DFT results

[PBEsol] ScGa4AlP6 (space group P3m1): formation energy = -0.50 eV atom⁻¹
[HSE06] Ti3In2Al (space group P4/mmm): formation energy = -0.30 eV atom⁻¹
[AM05] TaRuFe4 (space group F-43m) (remark: doubtful: it includes the strain energy of another functional's geometry): formation energy = -0.14 eV atom⁻¹
[PBEsol] hexagonal Ti4AsN2S (space group P-6m2): formation energy = -1.61 eV atom⁻¹
[optB88-vdW] Hf5TiMo2Ga4 (space group Cm) (remark: doubtful: it includes the strain energy of another functional's geometry): formation energy = -0.38 eV atom⁻¹
[BLYP] tetragonal LaHfTaO6 (space group P4_2nm) (remark: doubtful: it includes the strain energy of another functional's geometry): formation energy = -3.43 eV atom⁻¹
[MACE-MPA-0 (machine-learned potential)] rhombohedral Ta2Ti3Ni (space group R-3m): formation energy = -0.06 eV atom⁻¹
[r2SCAN] monoclinic strontium stannate (SrSnO3) (space group C2/m): formation energy = -2.36 eV atom⁻¹